Simulation summary

## MnBi2S4 (space group R-3m), freestanding sheet, thickness of 2 layers
WC results
maximum local spin moment: 4.352 Bohr magnetons

## CaEu (space group P-6m2), (11-20)-oriented surface, 9.7 Å thick layer
GGA-PBE results
maximum local spin moment: 7.114 Bohr magnetons

## VNiSi (space group F-43m), (110) surface, 3.8 Å film
GGA-PBEsol results
maximum local spin moment: 0.766 Bohr magnetons

## MnAlO3 (space group P-1)
PW91+U results
maximum local spin moment: 3.791 Bohr magnetons

## Sr2CaO3 (space group P-3m1), N substituting for O (next to 3 Ca and 3 Sr), under -2.4% of biaxial strain in the (0001) plane ({111} on the underlying cubic axes), 8.33% N
GGA-PBE results
remark: doubtful
maximum local spin moment: 0.514 Bohr magnetons

## M'-YTaO4 (space group P2/c), neutral yttrium-on-tantalum antisite (Y_{Ta}), periodic cell with 24 atoms
GGA-PBEsol results
maximum local spin moment: 0.410 Bohr magnetons

## CoFe (space group Pm-3m)
GGA-PBE results
maximum local spin moment: 2.746 Bohr magnetons
observed: ordered moment 2.9 μB (for Fe, ordered alloy, neutron diffraction and magnetometer)

## ordered Ge0.5Si2.5N4 (space group I-4), neutral missing nitrogen atom (V_{N}) (next to 3 Si), periodic cell with 28 atoms
GGA-PBEsol results
maximum local spin moment: 0.166 Bohr magnetons

## HgZnSiSe4 (space group I-4), neutral Hg vacancy, 35-atom cell
r2SCAN+rVV10 results
maximum local spin moment: 0.145 Bohr magnetons

## LiVF4 (space group I41/a)
GGA-PBE results
maximum local spin moment: 2.093 Bohr magnetons

## MnCl2 (space group Ccce)
r2SCAN+rVV10 results
maximum local spin moment: 4.395 Bohr magnetons

## PbMg3Se2Te2 (space group R3m), Ag substituting for Mg (site 1 of 3), 1 in 12
rSCAN results
maximum local spin moment: 0.127 Bohr magnetons